First-principles data

With DFT-HSE06, we obtain for V4Au2CN [P-3m1] a near-Fermi-level density of states (DOS, window half-width ≈ 0.2 eV) of 0.466 states/eV per atom.
With MACE-MPA-0 (machine-learned potential), we obtain for scandium niobate [C2/m] a lowest zone-center optical phonon frequency (negative if imaginary) of 82.36 cm⁻¹.
Calculations on a V2Mo13(100) slab [P-1] (thickness t = 10.2 Å) with r2SCAN+SOC yield a near-Fermi-level density of states (DOS, window half-width ≈ 0.2 eV) of 0.681 states/eV per atom.
Calculations on Sb substituting for Si (site 2 of 2) in LuSi2NbO8 [I-4] (1 in 8) with r2SCAN+D3(BJ) yield a substitution energy E_sub of 6.7 eV.
Calculations on a tin dopant on a gallium site (Sn_Ga) (next to 8 Ga and 4 Hf) in Mg2HfGa5 [C2/m] (sublattice concentration 1/20) with BEEF-vdW yield a near-Fermi-level density of states (DOS, window half-width ≈ 0.4 eV) of 0.392 states/eV per atom.
Calculations on La4AuAg2Ga [R-3m] with r2SCAN+SOC yield a near-Fermi-level density of states (DOS, window half-width ≈ 0.2 eV) of 0.789 states/eV per atom.
Calculations on a (010) film of Mg2ZnSi (about 8 Å thick (on the ordered crystal's own axes), with Al for the outermost Mg) with BEEF-vdW yield a WF of 4.3 eV.
Calculations on Fe3CoPtNi5 [Pm] with DFT-PBEsol yield a heat of formation of 0.0 eV per atom.
Calculations on the (10-11) surface of Pt2Sn3 [R-3c] (5.6 Å film) with DFT-r2SCAN yield a γ_surf of 0.8 J/m².
With DFT (LDA), we obtain for a MnCoO4(110) slab [Imma] (thickness t = 4.0 Å) (remark: doubtful: it includes the strain energy of another functional's geometry) a γ_surf of 1.2 J/m².
Calculations on Ag3Cd2BiO6 [C2/m] with DFT-r2SCAN yield an a of 5.834 Å, a b of 10.14 Å and a c of 6.687 Å.
Calculations on a (111)-cut slab of PrSn3 (thickness ≈ 8 Å, In substituted for the outermost Sn) with DFT-PBEsol yield a net magnetization of 0.6 μ_B/atom.
Calculations on the (110) surface of TaW2Mo [Fm-3m] (4.5 Å film) with PBEsol+DMFT yield a calculated VBM–CBM gap of 0.0 eV.
Calculations on rocksalt titanium nitride [Fm-3m] with M06-SX yield a near-Fermi-level density of states (DOS, window half-width ≈ 0.4 eV) of 0.275 states/eV per atom.
Calculations on a zinc dopant on a copper site (Zn_Cu) (4-fold site) in Ca2MgCu3As4 [P-4m2] (sublattice concentration 1/12) with DFT-PBEsol (remark: doubtful) yield a substitution energy E_sub of 0.2 eV.
Calculations on a chlorine dopant on a tellurium site (Cl_Te) in Y6FeTe2 [P-62m] (sublattice concentration 1/6) with DFT-r2SCAN yield an a of 8.343 Å, a c of 4.055 Å, an average nearest-neighbor distance at the 9-coordinate dopant site of 3.349 Å and a ΔV/V (per-atom volumes) of -0.113 %.